Relaxed structures from a DFT study of SiHCl2 adsorbed on Si-terminated PtSi(011) (axes b < a < c) precovered with 17.7 Pt per nm²

They can include metastable forms and reference structures, such as a clean host or a free molecule. Learned potentials proposed many of the starting structures, and made any amorphous part.

A slab (Cl2HPt76Si49), relaxed in rev-vdW-DF2 with the first 48 atoms held:
128
Lattice="13.2958 0 0 -5.9615 11.8844 0 0 0 27.5" pbc="T T F"
Si 6.135 1.099 6
Si 12.101 1.52 6
Si 1.321 4.07 6
Si 7.286 4.491 6
Si -3.494 7.041 6
Si 2.472 7.462 6
Si 4.988 10.012 6
Si -2.342 10.433 6
Pt 3.877 0.831 6.859
Pt 8.06 2.352 6.859
Pt -0.938 3.802 6.859
Pt 3.245 5.323 6.859
Pt 7.544 6.773 6.859
Pt -1.569 8.294 6.859
Pt 2.729 9.744 6.859
Pt 6.912 11.265 6.859
Pt 10.164 0.376 7.21
Pt 1.167 1.826 7.21
Pt 5.35 3.347 7.21
Pt 9.648 4.797 7.21
Pt 0.535 6.318 7.21
Pt 4.834 7.768 7.21
Pt -4.279 9.289 7.21
Pt 0.019 10.739 7.21
Si 7.906 0.108 8.069
Si 10.422 2.658 8.069
Si 3.091 3.079 8.069
Si 5.607 5.629 8.069
Si -1.723 6.051 8.069
Si 0.793 8.601 8.069
Si 6.758 9.022 8.069
Si -4.021 11.572 8.069
Si 4.608 0.151 9.099
Si 7.124 2.701 9.099
Si -0.206 3.122 9.099
Si 2.31 5.672 9.099
Si 8.275 6.093 9.099
Si -2.505 8.643 9.099
Si 3.461 9.065 9.099
Si 5.977 11.615 9.099
Pt 0.567 0.984 9.958
Pt 4.866 2.433 9.958
Pt 9.049 3.955 9.958
Pt 0.051 5.405 9.958
Pt 4.234 6.926 9.958
Pt 8.533 8.376 9.958
Pt -0.58 9.897 9.958
Pt 3.719 11.347 9.958
Pt 2.162 3.435 10.224
Pt 1.525 7.895 10.236
Pt 5.834 9.375 10.236
Pt 6.942 0.458 10.255
Pt 11.149 1.952 10.26
Pt 6.35 4.945 10.299
Pt -2.689 6.396 10.261
Pt -3.29 10.882 10.292
Si 2.929 1.274 11.147
Si 8.886 1.688 11.129
Si -1.95 4.264 11.1
Si -0.759 7.64 11.115
Si 1.72 10.201 11.074
Si 4.116 4.627 11.185
Si 6.59 7.216 11.193
Si 7.784 10.569 11.216
Si 5.539 1.682 12.236
Si 0.782 4.642 12.209
Si 4.448 10.611 12.216
Si -0.456 1.219 12.33
Si 8.035 4.286 12.292
Si 3.236 7.153 12.306
Si 9.17 7.637 12.27
Si -1.587 10.185 12.27
Pt 1.529 2.425 12.752
Pt 5.198 8.401 12.796
Pt 0.827 6.995 12.866
Pt 10.455 1.055 12.979
Pt 10.049 5.47 13.046
Pt 0.437 11.376 12.993
Pt 5.694 3.951 13.116
Pt 2.479 9.417 13.133
Pt -3.937 9.915 13.134
Pt 7.804 2.002 13.232
Pt -1.191 3.498 13.174
Pt 3.06 4.972 13.242
Pt 3.671 0.493 13.286
Pt -1.808 7.942 13.252
Pt 6.695 10.922 13.268
Pt 7.273 6.464 13.377
Si 9.797 3.269 14.151
Si 0.176 9.187 14.199
Si -0.937 5.779 14.307
Si 2.702 11.7 14.255
Si 4.381 2.458 14.646
Si 8.015 8.481 14.657
Pt 0.124 1.336 14.86
Si 5.386 5.654 14.892
Pt 3.669 7.389 14.878
Si -3.999 11.74 14.914
Pt 2.207 3.212 15.276
Pt 1.468 5.821 15.329
Pt 5.849 9.182 15.342
Pt 5.216 11.804 15.461
Pt -3.27 7.683 15.71
Pt 6.349 1.756 15.85
Pt -0.315 3.979 15.839
Pt 3.327 9.988 15.852
Pt 0.788 11.004 15.917
Pt 10.463 5.056 16.021
Pt 4.294 0.053 16.107
Pt 8.455 3.335 16.053
Pt 8.002 5.98 16.092
Pt 1.312 8.317 16.064
Pt -1.17 9.287 16.162
Pt 8.792 0.724 16.389
Pt 10.95 2.373 16.429
Pt -0.79 6.692 16.451
Pt 3.633 5.171 16.595
Pt -3.577 10.173 16.608
Pt 6.101 4.263 16.677
Pt 5.617 6.958 16.869
Pt 7.253 11.054 16.912
Pt 1.971 0.978 17.064
Pt 4.097 2.582 17.053
Pt 7.776 8.458 17.078
H 10.89 3.935 17.298
Si 12.219 1.032 17.829
Cl 0.55 2.276 18.682
Cl 11.206 0.5 19.561

A slab (Cl2HPt76Si49), relaxed in rev-vdW-DF2 with the first 48 atoms held:
128
Lattice="13.2958 0 0 -5.9615 11.8844 0 0 0 27.5" pbc="T T F"
Si 6.135 1.099 6
Si 12.101 1.52 6
Si 1.321 4.07 6
Si 7.286 4.491 6
Si -3.494 7.041 6
Si 2.472 7.462 6
Si 4.988 10.012 6
Si -2.342 10.433 6
Pt 3.877 0.831 6.859
Pt 8.06 2.352 6.859
Pt -0.938 3.802 6.859
Pt 3.245 5.323 6.859
Pt 7.544 6.773 6.859
Pt -1.569 8.294 6.859
Pt 2.729 9.744 6.859
Pt 6.912 11.265 6.859
Pt 10.164 0.376 7.21
Pt 1.167 1.826 7.21
Pt 5.35 3.347 7.21
Pt 9.648 4.797 7.21
Pt 0.535 6.318 7.21
Pt 4.834 7.768 7.21
Pt -4.279 9.289 7.21
Pt 0.019 10.739 7.21
Si 7.906 0.108 8.069
Si 10.422 2.658 8.069
Si 3.091 3.079 8.069
Si 5.607 5.629 8.069
Si -1.723 6.051 8.069
Si 0.793 8.601 8.069
Si 6.758 9.022 8.069
Si -4.021 11.572 8.069
Si 4.608 0.151 9.099
Si 7.124 2.701 9.099
Si -0.206 3.122 9.099
Si 2.31 5.672 9.099
Si 8.275 6.093 9.099
Si -2.505 8.643 9.099
Si 3.461 9.065 9.099
Si 5.977 11.615 9.099
Pt 0.567 0.984 9.958
Pt 4.866 2.433 9.958
Pt 9.049 3.955 9.958
Pt 0.051 5.405 9.958
Pt 4.234 6.926 9.958
Pt 8.533 8.376 9.958
Pt -0.58 9.897 9.958
Pt 3.719 11.347 9.958
Pt 11.149 1.952 10.236
Pt 2.161 3.436 10.227
Pt 1.521 7.895 10.244
Pt 5.835 9.369 10.242
Pt 6.942 0.46 10.257
Pt 6.348 4.947 10.303
Pt -2.688 6.403 10.257
Pt -3.286 10.882 10.291
Si 2.929 1.275 11.147
Si 8.866 1.711 11.127
Si -1.951 4.261 11.081
Si -0.755 7.637 11.13
Si 1.726 10.204 11.079
Si 4.113 4.632 11.193
Si 6.594 7.213 11.202
Si 7.792 10.556 11.216
Si 5.547 1.686 12.238
Si 0.788 4.648 12.211
Si 4.466 10.591 12.215
Si -0.453 1.189 12.312
Si 8.028 4.273 12.298
Si 3.235 7.168 12.305
Si 9.176 7.63 12.279
Si -1.591 10.193 12.273
Pt 1.519 2.42 12.757
Pt 5.208 8.394 12.814
Pt 10.453 1.05 12.871
Pt 0.827 6.996 12.899
Pt 10.04 5.442 12.992
Pt 0.427 11.38 12.988
Pt -1.185 3.477 13.136
Pt 5.69 3.96 13.118
Pt 2.484 9.432 13.145
Pt -3.925 9.914 13.144
Pt 3.042 4.986 13.247
Pt 3.659 0.511 13.297
Pt 7.822 2.012 13.269
Pt -1.815 7.944 13.26
Pt 6.736 10.902 13.29
Pt 7.278 6.461 13.393
Si 9.835 3.222 14.238
Si 0.178 9.196 14.208
Si -0.988 5.764 14.273
Si 2.698 11.726 14.298
Si 4.351 2.491 14.627
Si 7.997 8.49 14.656
Pt 0.029 1.38 14.866
Si 5.377 5.684 14.881
Pt 3.643 7.394 14.875
Si -4.04 11.82 14.905
Pt 2.157 3.233 15.286
Pt 5.12 11.775 15.331
Pt 1.454 5.83 15.382
Pt 5.818 9.195 15.383
Pt 6.356 1.764 15.777
Pt -0.367 4.016 15.841
Pt -3.295 7.71 15.764
Pt 10.428 5.074 15.924
Pt 3.286 9.967 15.876
Pt 0.788 11.015 15.923
Pt 4.293 0.067 16.083
Pt 10.93 2.37 16.129
Pt 7.996 5.986 16.137
Pt 1.272 8.321 16.094
Pt -1.201 9.311 16.149
Pt 8.461 3.352 16.19
Pt -0.826 6.691 16.416
Pt 8.806 0.737 16.453
Pt 6.086 4.259 16.645
Pt 3.632 5.17 16.598
Pt -3.616 10.217 16.567
Pt 7.173 11.087 16.815
Pt 5.599 6.957 16.873
Pt 1.88 1.047 17.047
Pt 4.083 2.572 17.005
Pt 7.751 8.48 17.075
Si 0.044 0.504 18.704
Cl 11.781 1.932 18.768
Cl 1.669 1.661 19.585
H 7.116 11.484 19.858

A slab (Cl2HPt76Si49), relaxed in rev-vdW-DF2 with the first 48 atoms held:
128
Lattice="13.2958 0 0 -5.9615 11.8844 0 0 0 27.5" pbc="T T F"
Si 6.135 1.099 6
Si 12.101 1.52 6
Si 1.321 4.07 6
Si 7.286 4.491 6
Si -3.494 7.041 6
Si 2.472 7.462 6
Si 4.988 10.012 6
Si -2.342 10.433 6
Pt 3.877 0.831 6.859
Pt 8.06 2.352 6.859
Pt -0.938 3.802 6.859
Pt 3.245 5.323 6.859
Pt 7.544 6.773 6.859
Pt -1.569 8.294 6.859
Pt 2.729 9.744 6.859
Pt 6.912 11.265 6.859
Pt 10.164 0.376 7.21
Pt 1.167 1.826 7.21
Pt 5.35 3.347 7.21
Pt 9.648 4.797 7.21
Pt 0.535 6.318 7.21
Pt 4.834 7.768 7.21
Pt -4.279 9.289 7.21
Pt 0.019 10.739 7.21
Si 7.906 0.108 8.069
Si 10.422 2.658 8.069
Si 3.091 3.079 8.069
Si 5.607 5.629 8.069
Si -1.723 6.051 8.069
Si 0.793 8.601 8.069
Si 6.758 9.022 8.069
Si -4.021 11.572 8.069
Si 4.608 0.151 9.099
Si 7.124 2.701 9.099
Si -0.206 3.122 9.099
Si 2.31 5.672 9.099
Si 8.275 6.093 9.099
Si -2.505 8.643 9.099
Si 3.461 9.065 9.099
Si 5.977 11.615 9.099
Pt 0.567 0.984 9.958
Pt 4.866 2.433 9.958
Pt 9.049 3.955 9.958
Pt 0.051 5.405 9.958
Pt 4.234 6.926 9.958
Pt 8.533 8.376 9.958
Pt -0.58 9.897 9.958
Pt 3.719 11.347 9.958
Pt 11.154 1.953 10.236
Pt 2.167 3.433 10.236
Pt 5.828 9.377 10.224
Pt 6.939 0.454 10.261
Pt 6.339 4.939 10.291
Pt -2.687 6.4 10.254
Pt 1.521 7.894 10.259
Pt -3.279 10.887 10.299
Si 8.869 1.698 11.114
Si -1.947 4.259 11.074
Si 6.596 7.216 11.146
Si -0.744 7.63 11.129
Si 1.717 10.206 11.098
Si 2.922 1.273 11.192
Si 4.117 4.627 11.215
Si 7.784 10.569 11.185
Si 0.78 4.667 12.216
Si 9.206 7.624 12.237
Si 4.449 10.584 12.21
Si -0.434 1.208 12.307
Si 5.501 1.694 12.27
Si 8.041 4.243 12.27
Si 3.208 7.157 12.33
Si -1.594 10.227 12.292
Pt 1.527 2.456 12.795
Pt 5.192 8.364 12.751
Pt 10.455 1.054 12.864
Pt 10.065 5.434 12.993
Pt 0.826 6.997 12.976
Pt 0.419 11.411 13.045
Pt -1.188 3.475 13.133
Pt 5.691 3.972 13.133
Pt -3.936 9.894 13.116
Pt -1.825 7.943 13.232
Pt 2.476 9.44 13.172
Pt 6.725 10.91 13.242
Pt 7.819 1.999 13.251
Pt 3.026 4.974 13.269
Pt 7.337 6.435 13.286
Pt 3.603 0.521 13.376
Si 0.169 9.209 14.149
Si 9.803 3.243 14.198
Si -0.964 5.756 14.255
Si 2.727 11.72 14.306
Si 8.043 8.403 14.643
Si 4.343 2.541 14.655
Pt -0.005 1.44 14.877
Si 5.628 5.797 14.912
Pt 3.785 7.272 14.859
Si -4.243 11.593 14.895
Pt 2.174 3.234 15.341
Pt 5.865 9.149 15.275
Pt 5.126 11.758 15.325
Pt 1.541 5.856 15.458
Pt 6.349 1.734 15.706
Pt -3.29 7.692 15.848
Pt 3.343 9.915 15.839
Pt -0.348 4.04 15.853
Pt 10.407 5.056 15.916
Pt -1.184 9.271 16.043
Pt 0.824 10.993 16.021
Pt 4.325 0.031 16.093
Pt 10.933 2.368 16.064
Pt 7.953 5.988 16.108
Pt 8.45 3.337 16.159
Pt -0.846 6.66 16.388
Pt 1.31 8.31 16.426
Pt 8.83 0.744 16.451
Pt 6.041 4.224 16.602
Pt 7.291 11.107 16.593
Pt -3.537 10.198 16.68
Pt 1.94 1.011 16.872
Pt 3.576 5.105 16.916
Pt 4.101 2.509 17.075
Pt 5.629 6.913 17.064
Pt 7.755 8.518 17.051
H 1.251 9.873 17.298
Si 2.576 6.968 17.826
Cl 4.205 8.21 18.68
Cl 1.562 6.439 19.558

A slab (Cl2HPt76Si49), relaxed in rev-vdW-DF2 with the first 48 atoms held:
128
Lattice="13.2958 0 0 -5.9615 11.8844 0 0 0 27.5" pbc="T T F"
Si 6.135 1.099 6
Si 12.101 1.52 6
Si 1.321 4.07 6
Si 7.286 4.491 6
Si -3.494 7.041 6
Si 2.472 7.462 6
Si 4.988 10.012 6
Si -2.342 10.433 6
Pt 3.877 0.831 6.859
Pt 8.06 2.352 6.859
Pt -0.938 3.802 6.859
Pt 3.245 5.323 6.859
Pt 7.544 6.773 6.859
Pt -1.569 8.294 6.859
Pt 2.729 9.744 6.859
Pt 6.912 11.265 6.859
Pt 10.164 0.376 7.21
Pt 1.167 1.826 7.21
Pt 5.35 3.347 7.21
Pt 9.648 4.797 7.21
Pt 0.535 6.318 7.21
Pt 4.834 7.768 7.21
Pt -4.279 9.289 7.21
Pt 0.019 10.739 7.21
Si 7.906 0.108 8.069
Si 10.422 2.658 8.069
Si 3.091 3.079 8.069
Si 5.607 5.629 8.069
Si -1.723 6.051 8.069
Si 0.793 8.601 8.069
Si 6.758 9.022 8.069
Si -4.021 11.572 8.069
Si 4.608 0.151 9.099
Si 7.124 2.701 9.099
Si -0.206 3.122 9.099
Si 2.31 5.672 9.099
Si 8.275 6.093 9.099
Si -2.505 8.643 9.099
Si 3.461 9.065 9.099
Si 5.977 11.615 9.099
Pt 0.567 0.984 9.958
Pt 4.866 2.433 9.958
Pt 9.049 3.955 9.958
Pt 0.051 5.405 9.958
Pt 4.234 6.926 9.958
Pt 8.533 8.376 9.958
Pt -0.58 9.897 9.958
Pt 3.719 11.347 9.958
Pt 11.15 1.952 10.244
Pt 2.167 3.428 10.242
Pt 1.518 7.893 10.239
Pt 5.828 9.377 10.229
Pt 6.94 0.46 10.257
Pt 6.341 4.939 10.288
Pt -2.686 6.402 10.258
Pt -3.28 10.89 10.307
Si 8.878 1.691 11.129
Si -1.94 4.262 11.08
Si 6.596 7.216 11.143
Si -0.763 7.652 11.13
Si 1.717 10.203 11.08
Si 2.926 1.273 11.205
Si 4.123 4.616 11.217
Si 7.779 10.575 11.194
Si 0.8 4.654 12.219
Si 9.214 7.63 12.238
Si 4.45 10.586 12.209
Si -0.429 1.231 12.301
Si 5.508 1.689 12.276
Si 8.048 4.247 12.271
Si 3.208 7.129 12.319
Si -1.611 10.222 12.293
Pt 1.543 2.456 12.818
Pt 5.181 8.357 12.755
Pt 10.459 1.047 12.903
Pt 0.816 6.994 12.884
Pt 10.061 5.439 12.993
Pt 0.406 11.391 12.994
Pt -1.182 3.485 13.145
Pt 5.715 3.969 13.134
Pt 2.475 9.422 13.138
Pt -3.948 9.903 13.121
Pt 6.704 10.939 13.241
Pt 7.82 1.997 13.257
Pt 3.077 4.956 13.298
Pt 7.332 6.449 13.288
Pt -1.813 7.959 13.27
Pt 3.611 0.521 13.398
Si 9.81 3.251 14.208
Si 0.18 9.192 14.225
Si -0.975 5.784 14.299
Si 2.686 11.701 14.275
Si 8.036 8.418 14.645
Si 4.341 2.55 14.66
Pt -0.018 1.446 14.879
Si 5.579 5.866 14.869
Pt 3.701 7.324 14.877
Si -4.239 11.621 14.889
Pt 1.469 5.819 15.35
Pt 5.848 9.169 15.268
Pt 2.163 3.239 15.384
Pt 5.129 11.769 15.395
Pt 6.344 1.759 15.75
Pt -3.261 7.707 15.787
Pt 3.313 9.95 15.846
Pt -0.375 4.021 15.867
Pt 10.416 5.076 15.931
Pt 0.814 11.001 15.933
Pt 4.343 0.036 16.147
Pt 10.905 2.379 16.094
Pt 8.431 3.367 16.147
Pt 7.959 6.014 16.085
Pt 1.315 8.294 16.085
Pt -1.149 9.282 16.204
Pt 8.809 0.744 16.416
Pt 6.012 4.269 16.533
Pt -0.8 6.67 16.455
Pt 7.313 11.102 16.589
Pt -3.527 10.197 16.656
Pt 3.516 5.141 16.84
Pt 1.942 1.006 16.881
Pt 5.586 6.958 17.031
Pt 7.755 8.52 17.033
Pt 4.095 2.525 17.081
Si 3.828 6.09 18.883
Cl 4.441 8.164 19.009
Cl 1.893 6.161 19.645
H 4.674 5.434 19.911

A slab (Cl2HPt76Si49), relaxed in rev-vdW-DF2 with the first 48 atoms held:
128
Lattice="13.2958 0 0 -5.9615 11.8844 0 0 0 27.5" pbc="T T F"
Si 6.135 1.099 6
Si 12.101 1.52 6
Si 1.321 4.07 6
Si 7.286 4.491 6
Si -3.494 7.041 6
Si 2.472 7.462 6
Si 4.988 10.012 6
Si -2.342 10.433 6
Pt 3.877 0.831 6.859
Pt 8.06 2.352 6.859
Pt -0.938 3.802 6.859
Pt 3.245 5.323 6.859
Pt 7.544 6.773 6.859
Pt -1.569 8.294 6.859
Pt 2.729 9.744 6.859
Pt 6.912 11.265 6.859
Pt 10.164 0.376 7.21
Pt 1.167 1.826 7.21
Pt 5.35 3.347 7.21
Pt 9.648 4.797 7.21
Pt 0.535 6.318 7.21
Pt 4.834 7.768 7.21
Pt -4.279 9.289 7.21
Pt 0.019 10.739 7.21
Si 7.906 0.108 8.069
Si 10.422 2.658 8.069
Si 3.091 3.079 8.069
Si 5.607 5.629 8.069
Si -1.723 6.051 8.069
Si 0.793 8.601 8.069
Si 6.758 9.022 8.069
Si -4.021 11.572 8.069
Si 4.608 0.151 9.099
Si 7.124 2.701 9.099
Si -0.206 3.122 9.099
Si 2.31 5.672 9.099
Si 8.275 6.093 9.099
Si -2.505 8.643 9.099
Si 3.461 9.065 9.099
Si 5.977 11.615 9.099
Pt 0.567 0.984 9.958
Pt 4.866 2.433 9.958
Pt 9.049 3.955 9.958
Pt 0.051 5.405 9.958
Pt 4.234 6.926 9.958
Pt 8.533 8.376 9.958
Pt -0.58 9.897 9.958
Pt 3.719 11.347 9.958
Pt 11.152 1.962 10.22
Pt 2.16 3.426 10.223
Pt 5.823 9.377 10.22
Pt 6.941 0.451 10.257
Pt 6.344 4.941 10.304
Pt -2.689 6.397 10.263
Pt 1.529 7.918 10.268
Pt -3.275 10.882 10.297
Si 8.85 1.718 11.113
Si -1.945 4.259 11.081
Si -0.752 7.639 11.128
Si 1.741 10.213 11.136
Si 2.929 1.265 11.193
Si 4.114 4.619 11.191
Si 6.593 7.217 11.165
Si 7.787 10.562 11.168
Si 0.787 4.661 12.209
Si 9.177 7.585 12.248
Si 4.472 10.62 12.247
Si -0.454 1.188 12.315
Si 5.488 1.657 12.266
Si 8.008 4.244 12.282
Si 3.225 7.171 12.313
Si -1.6 10.191 12.287
Pt 10.45 1.124 12.824
Pt 1.515 2.436 12.763
Pt 5.201 8.384 12.761
Pt 0.836 7.009 12.912
Pt 10.027 5.414 12.994
Pt 0.4 11.362 12.974
Pt 5.669 3.939 13.144
Pt -3.91 9.843 13.108
Pt -1.182 3.512 13.15
Pt 3.043 4.986 13.234
Pt 7.796 1.994 13.272
Pt 7.275 6.418 13.327
Pt -1.805 7.92 13.264
Pt 2.52 9.443 13.253
Pt 6.785 10.871 13.251
Pt 3.583 0.481 13.384
Si 9.797 3.241 14.23
Si 0.178 9.171 14.232
Si -0.982 5.768 14.298
Si 2.731 11.787 14.313
Si 4.379 2.445 14.664
Si 8.059 8.356 14.668
Pt -0.004 1.458 14.857
Pt 3.72 7.361 14.87
Si -4.317 11.551 14.858
Si 5.528 5.671 14.98
Pt 5.111 11.732 15.2
Pt 2.192 3.222 15.291
Pt 5.902 9.128 15.28
Pt 1.501 5.811 15.375
Pt 6.422 1.778 15.769
Pt -3.215 7.71 15.778
Pt -0.331 4.019 15.873
Pt 0.879 11.016 15.855
Pt 10.469 5.068 15.95
Pt 3.401 9.883 16.045
Pt 4.401 0.049 16.111
Pt 10.974 2.337 16.071
Pt 8.018 6.005 16.11
Pt 1.342 8.284 16.103
Pt 8.535 3.328 16.246
Pt -1.103 9.296 16.228
Pt -0.765 6.675 16.449
Pt 8.889 0.718 16.531
Pt 3.714 5.133 16.536
Pt -3.484 10.218 16.629
Pt 7.308 11.134 16.597
Pt 2.001 1.009 16.815
Pt 6.173 4.231 16.758
Pt 4.139 2.561 17.041
Pt 5.666 6.953 16.996
Pt 7.825 8.532 17.062
Si 3.912 10.111 18.243
Cl 5.609 11.222 18.84
Cl 4.409 8.127 18.954
H 2.876 10.504 19.233
